Compound  Space group  Case  Functional  Electron work function [eV]
Ge2STe3Y6 (001) surface  C2/m  terminated by S over Y  r²SCAN+rVV10  3.8
ZrSb2  Pnnm  (010) surface, ending in half a plane of Sb over Sb and Sb  r2SCAN  4.6
Se4Sn5Te (010) surface  C2/m  terminated by Se4Sn5Te over Se4Sn5Te  r²SCAN+rVV10  4.3
hexagonal Laves phase Os2Y (10-10) surface  -  terminated by Y2Os over 2 Os  r2SCAN  3.1
Na4Si23 (100) surface  Pm-3n  terminated by Na2Si6 (out of Na3Si6) over 2 Si  r2SCAN  3.8
rock-salt praseodymium arsenide (100) surface  -  terminated by PrAs over PrAs  r²SCAN+rVV10  3.9
URhSn  P-62m  (11-21) surface, ending in RhSn over U  r2SCAN  4.0
Ag2GdIn (111) surface  Fm-3m  terminated by Ag over In  r2SCAN  3.9
Al2Co3Si3 (001) surface  P-1  terminated by half a layer of Si over Al  r2SCAN  4.7
Al3Ba4Ge5 (0001) surface  P-6m2  terminated by Ba over AlGe and Ba  r2SCAN  2.6
C3Cr2Lu2 (100) surface  C2/m  terminated by C over Lu  r2SCAN  4.7
Mg2PtZn3 (0001) surface  R-3m  terminated by 3 Zn over Mg  r2SCAN  4.7
Ga2MgMnRh4 (001) surface  P4/mmm  terminated by MgGa over 2 Rh  r2SCAN  2.4
CdNdNi4 (100) surface  F-43m  terminated by Cd over 2 Ni  r2SCAN  4.2
AuCu3-type In3Sc (111) surface  Pm-3m  terminated by In3Sc over In3Sc  r2SCAN  4.1
Ti2WO6  P-31m  (0001) surface, ending in half a plane of W over 3 O  r2SCAN  4.8
Al5Ba5Si (0001) surface  P-6m2  terminated by half a layer of Ba over BaAl  r2SCAN  2.4
BaSrZn (101) surface  I4mm  terminated by half a layer of Sr over Zn  r2SCAN  2.8
Mo2S2Sb (10-1) surface  P21/m  terminated by Sb over S  r2SCAN  4.7
B2 YbZn (100) surface  Pm-3m  terminated by Yb over Zn  r2SCAN  3.1
HfRh4Zn3 (101) surface  P4/mmm  terminated by half a layer of Zn over 2 Rh  r2SCAN  4.5
RuSb2U (001) surface  P4/nmm  terminated by half a layer of Sb over U  r2SCAN  4.7
In2MgPdPt2Zr3 (011) surface  Amm2  terminated by In over Pt  r2SCAN  4.5
Sc3Si5 (101) surface  Fdd2  terminated by Si over 2 Si  r2SCAN  4.3